- LiVTe2 (P6_3/mmc): PBEsol (remark: without LO-TO splitting) highest-frequency Γ mode without LO–TO splitting 347 cm⁻¹